Formula	Symmetry	Case	Functional	Remark	Result
wurtzite OZn	-	Nb incorporated on the Zn sublattice (Nb_Zn), charge +3, no free-carrier scattering, 1e20 defects/cm³, averaged over directions	PBEsol (partly with r²SCAN force constants) + T-matrix and Boltzmann transport	the same calculation in r2SCAN missed its lab check on dopants that give free carriers; the defect's scattering is probably a little low; the change in the bonds probably reaches beyond the atoms calculated	reduction of the lattice thermal conductivity at 300 K 49 %; added thermal resistivity at 300 K 21 m K/kW
interstitial O in a stack of amorphous HfO2 between W(110) electrodes	-	2.2 Å from the electrode's outer plane at interface 2, 8.8×10¹³ per cm²	r2SCAN	one site in one model; includes another atom's leaving its site; includes a wider rearrangement of the stack; not checked against measurements	formation energy at the electrode's Fermi level (against O2 molecules) -4.94 eV
amorphous In-Ga-Zn-O (In:Ga:Zn = 1:1:4)	-	Zn atom (bonded to 3 O; to 4 O without the defect; 1.72 Å from the defect) at an O vacancy (charge 0; the missing O was bonded to 1 In and 3 Zn; nearest metals Zn at 1.5 Å, Zn at 1.7 Å, In at 1.9 Å, Zn at 2.5 Å and Zn at 3.6 Å)	HSE06 on r²SCAN geometries	such values missed their lab check; a learned potential made the glass	quadrupole coupling C_Q of ⁶⁷Zn 14.4 MHz
t-ZrO2 (space group P42/nmc) with 3.12% Ge on cation sites and 3.12% uncompensated V_O per O site	-	stress-free, one quasi-random Zr31GeO62 cell	PBEsol	not checked against measurements	shortest edge of the pseudocubic cell 5.070 Å; middle edge of the pseudocubic cell 5.070 Å; longest edge of the pseudocubic cell 5.168 Å
SiHCH3_ad → CH3_ad + SiH_ad on ZrSi2(021) (Si-term., c < a < b)	-	-	r²SCAN+rVV10//rev-vdW-DF2	the same calculation in rev-vdW-DF2 missed its lab check	activation barrier from the adsorbed reactant 1.55 eV
surface-bound SiF3I on (10-11)-oriented hexagonal MoSi2 with silicon termination	-	-	rev-vdW-DF2	-	zero-point energy change on adsorption 0.02 eV; net Bader charge on the adsorbate -0.03 e; work function change on adsorption (one adsorbate per 1.07 nm²) 0.07 eV; highest harmonic wavenumber of the adsorbate 947 cm-1
MoF4 adsorbed on the Mo (110) facet	-	-	RPBE//rev-vdW-DF2	the same calculation in rev-vdW-DF2 missed its lab check on binding energies	harmonic free energy of adsorption at 10 Pa (200 °C) -1.24 eV; harmonic free energy of adsorption at 10 Pa (300 °C) -0.94 eV; harmonic free energy of adsorption at 10 Pa (400 °C) -0.63 eV
gas-phase reaction Ru(Me-amd)2(CO)2 + H2 → RuH(Me-amd)(CO)2 + HMe-amd	-	Me-amd: N,N'-dimethylacetamidinato	ωB97M(2)//PBE0-D3(BJ)	not checked against measurements; oxidative addition wasn't searched	activation enthalpy at 298 K (one step, from separated reactants) 102.2 kJ/mol
methyl-terminated amorphous SiO2 with residual OH (2.8 Si-CH3 and 1.4 OH per nm²), a model of SiOCH	-	reaction O-[C4H12NSi]* + Ru(EtCp)2 → O-Ru(EtCp)* + [C4H12NSi]EtCp (Ru(EtCp)2 = bis(ethylcyclopentadienyl)ruthenium) at a full inhibitor layer of bis(dimethylamino)dimethylsilane (bound by SiMe2(NMe2)2 + H* → SiC4H12N* + C2H7N; 0.7 per nm²), 1.45 nm² cell	r²SCAN+rVV10	not checked against measurements; a higher saddle may lie on the way; from a constrained structure, not a true saddle; one patch of a glass that a learned potential made; the slab may have a lower form	transition-state energy (relative to the separated reactants) 3.15 eV; activation barrier (from the adsorbed state) 3.91 eV
bare Cu2O(111)	-	ordered monolayer of the sulfonic acid C6H6O3S (R-SO3H → RSO3* + H*, R = phenyl, H* on a surface anion), 3.23 molecules per nm², 1 per cell	rev-vdW-DF2	not checked against measurements; a non-stoichiometric surface may be more stable; includes a rearrangement of the surface	reaction energy per molecule (from the uncoated surface and the gas, negative if favourable) -2.30 eV; reaction energy per area (from the uncoated surface and the gas, negative if favourable) -7.4 eV/nm²
C	Fd-3m	Be on C's site, net spin 1 μB at charge -1 and 0 μB at charge -2	HISS	-	mass-weighted displacement ΔQ between the charge states (-1/-2) 0.49 amu^½ Å; largest displacement of an atom between the charge states (-1/-2) 0.11 Å
free-standing (001) slab of polar orthorhombic (Pca21) ZrO2 with 8 cation layers	-	polar axis c, with 2 H2O taken up on each face and 1 × (H⁺ taken off on the positive face and H⁺ added on the negative face) per 27 Å² cell	r²SCAN+rVV10	not checked against measurements	mean cation Bader charge in cation layer 1 (counted from the polarization's positive face) 2.69 e; mean cation Bader charge in cation layer 2 (counted from the polarization's positive face) 2.68 e; mean cation Bader charge in cation layer 3 (counted from the polarization's positive face) 2.68 e; mean cation Bader charge in cation layer 4 (counted from the polarization's positive face) 2.68 e; mean cation Bader charge in cation layer 5 (counted from the polarization's positive face) 2.68 e; mean cation Bader charge in cation layer 6 (counted from the polarization's positive face) 2.68 e
CsCl-type RuAl Σ75 (3 -4 0)/(2 -11 10) asymmetric grain boundary (52.2°) decorated with C interstitials	-	site ranked 89 of 125 from the most stable by a learned potential, 0.75 solute atoms per nm²	r2SCAN	-	shortest C-Ru distance 1.80 Å; Voronoi volume of the C solute 9.5 Å³
freestanding AlN thin film with (0001) orientation and 6 cation layers derived from the wurtzite structure (P63mc)	-	bare	r²SCAN on r²SCAN+rVV10 geometries	not checked against measurements; unsure, as the film's gap is nearly or fully closed in r2SCAN+rVV10; includes the effect of the field from its faces' net charge; it may have no barrier to the lower form; only metastable	excess energy per surface area (mean of both faces, relative to the crystal) 3.831 J/m²; energy relative to the bulk wurtzite (P63mc) phase 664.1 meV per cation
the reaction Ru(EtCp)(dmpd)* + O* → Ru(CH3C(CH2)CHC(CH2)CH2)(EtCp)* + OH* on Ru(10-15)	-	dmpd: 2,4-dimethylpentadienyl	rev-vdW-DF2	this method missed its lab check; the barrier may be too low, as DFT didn't follow the whole path; the barrier may be far too high, as the path may not begin at the reactant's lowest pose	activation barrier from the separately adsorbed reactants 2.05 eV
borosilicate glass B-O scission by HF2⁻ (aqueous, cluster model BF2-OSi(OH)3)	-	3 further explicit waters, etchant at 1 mol/L, associative path	ωB97M-V/SMD//B3LYP-D4	this method missed its lab check	electronic energy of the intermediate relative to the separated reactants (adduct) -146.8 kJ/mol; electronic energy of the product complex relative to the separated reactants -156.6 kJ/mol
SiHCl3 on the 2×1 Si(100) surface, each dimer half OH- and half H-terminated, with the OH ends all on one side of the row	-	coverage 0.85 per nm², intact	r²SCAN+rVV10	at best metastable, as a reacted form is lower in r2SCAN+rVV10	net Bader charge on the adsorbate 0.00 e; vacuum level shift on adsorption 0.24 eV
bcc W Σ5 (210)[001] symmetrical tilt grain boundary with H impurity	-	one solute atom per 0.90 nm²	PBEsol	the same calculation in r2SCAN missed its lab check	segregation energy from an interstitial site in bulk W (negative if bound) (most stable site) -1.05 eV
GaInO4Zn	P2/m	Zn-W pair (Zn_Ga–W_In), with its cations ordered, in its lowest form at each charge	HSE06	not checked against measurements	relaxation volume (charge +1, Fermi level at the valence band top) 4.3 Å³; relaxation volume (charge +1, Fermi level at the conduction band bottom) 8.0 Å³
m-HfO2	-	In incorporated on the Hf sublattice (In_Hf), charge -1, atom: O with 3 Hf at 2.11 to 2.19 Å and 1 In at 2.39 Å, 2.4 Å from the defect	HSE06 ΔSCF on r²SCAN geometries	such values missed their lab check	core-level O 1s binding-energy shift (relative to the same site in the perfect crystal) -0.56 eV; core-level O 1s binding-energy shift (relative to the mean over O's sites in the perfect crystal) -0.30 eV
*AlH(CH3)2Br → *AlH(CH3)Br + *CH3 on the Al-terminated (110) facet of Al3Ti	-	-	r²SCAN+rVV10//rev-vdW-DF2	this method puts whole depositions too far uphill	reaction energy (each species adsorbed separately) 0.01 eV
[CoCl4(H2O)2]- in aqueous media	-	octahedral, singlet	B3LYP-D4/C-PCM with no outer waters	a closed shell was kept, though an open one is lower; a structure keeps a stray imaginary mode	shortest bond length from Co to Cl 2.249 Å; longest bond length from Co to Cl 2.292 Å; bond length from Co to water 2.002 Å
a (100) superlattice of rutile TiO2 and GeO2	-	5 and 1 cation planes in turn, stress-free, space group P2/m, the ideal rutile cell's axes, single domain at 0 K and fixed strain	PBEsol	the same calculation in r2SCAN+rVV10 missed its lab check; undoped rutile TiO2 comes out much too soft	mean static permittivity 255; static permittivity normal to the layers 78.3; static permittivity along a 78.3; static permittivity along b 112; static permittivity along c 570
Ga dangling bond (backed by three N) with added H near the interface of SiO2 on GaN(1-100)	-	0.6 Å into the GaN from interface 1	HSE06	one site in one model; a lower structure may be missing; the passivant doesn't stay bonded at the defect; the defect moves or rebonds away from this site; not checked against measurements	passivation reaction energy (negative if exothermic) exchanging atoms with H2 molecules (Fermi level at mid-gap of GaN) -0.23 eV